Computed values

formula, space group, theory, lowest zone-center optical phonon frequency (negative if imaginary) [cm^-1]
Ag-Cu compound Ag3Cu4, "R-3m, no. 166", EAM (force field), 38.86
Hf-Ir-In compound HfIr2In, "I4/mmm, no. 139", PET-MAD-S 1.6 (machine-learned potential), 118.4
hafnium nickel germanide (HfNiGe), "F-43m, no. 216", PBEsol, 198.8
Ba-Ga-Al compound BaGa2Al4, "Cmmm, no. 65", PBEsol, 28.22